Task: estimate the r2SCAN+rVV10 result for Eu2I3Br in P3m1.
Answer: cell volume per atom 41.2 Å3/atom

Q: What does r²SCAN give for triclinic ZnGa₂Se₂S₂ in P1, No. 1?
A: The cell volume per atom is 22.6 Å3/atom.

Q: What does r²SCAN give for BaPtSn2Si in I4mm?
A: The cell volume per atom is 24.4 Å3/atom.

Task: estimate the r²SCAN result for monoclinic BaWN₃ in C2, No. 5.
Answer: cell volume per atom 18.4 Å3/atom